Computed values

At the LDA on r2SCAN+rVV10 geometries level, a free-standing (001) slab of tetragonal (P42/nmc) ZrO2 with 2 cation layers (hkl for a 3.6 × 3.6 × 5.2 Å cell, adsorbate-free, in-plane cell optimized, areas quoted as cleaved) (remark: not checked against measurements) shows a surface energy γ (mean of both faces) of 0.96 J m-2, a ΔE vs. bulk monoclinic (P21/c) of 831.0 meV per cation, a relative energy of the parent bulk polymorph, referenced to bulk monoclinic P21/c of 54.7 meV per cation and a magnitude of the vacuum-level offset between the two faces of 0.00 eV. According to one-shot HSE06 on r2SCAN+rVV10 orbitals and geometries, a freestanding polar orthorhombic (Pmn2_1) HfO2 (110) slab with 5 cation layers (ε∥ = -1.5% (biaxial), both faces clean, (hkl) in the 3.4 × 5.1 × 3.8 Å setting) (remark: not checked against measurements) has a surface energy γ (mean of both faces, relative to the equally strained crystal) of 1.20 J m-2, an energy above the unstrained bulk P21/c phase of 489.4 meV per cation and an E_bulk(parent crystal, same strain) − E_bulk(monoclinic P21/c, unstrained) of 151.9 meV per cation. At the PBEsol on r2SCAN+rVV10 geometries level, a free-standing (110) slab of monoclinic (P21/c) Hf0.5Zr0.5O2 with 8 cation layers (Hf and Zr ordered in alternating planes, 3 × (O → 2 F) per face per 38 Å² surface cell) (remark: not checked against measurements) shows a surface energy γ (mean of both faces, relative to the crystal and free HF and H2O at 0 K) of -0.67 J m-2, an energy with respect to the bulk monoclinic (P21/c) phase and isolated HF and H2O molecules at 0 K of -200.2 meV per cation, a relative energy of the parent bulk polymorph, referenced to bulk monoclinic P21/c of 0.1 meV per cation, a ΔE_rxn per O exchanged for 2 F (clean-slab reference, HF consumed, H2O formed, negative if favored) of -1.687 eV and a magnitude of the vacuum-level offset between the two faces of 0.16 eV.